DFT results

Q: What does r2SCAN meta-GGA give for BeHgS2 [No. 122]?
A: The V/N is 19.3 Å3/atom.